First-principles data

With HSE06, we obtain for a neutral Mo vacancy (next to 4 Mo and 12 V) in HfV8Mo3 [P3m1] (36-atom cell) a density of states N(E) averaged over approximately EF ± 0.4 eV of 0.731 states/eV per atom.

With PBEsol, we obtain for the barium iridium platinum germanide Ba₂IrPtGe [No. 129] a density of states N(E) averaged over approximately EF ± 0.4 eV of 0.390 states/eV per atom, a polycrystalline shear modulus in the Voigt-Reuss-Hill approximation of 20.24 GPa, a modulus of elasticity (Hill average) of 54.02 GPa, a single-crystal elastic constant C11 of 108.8 GPa, a single-crystal elastic constant C12 of 51.09 GPa and a single-crystal elastic constant C13 of 31.65 GPa.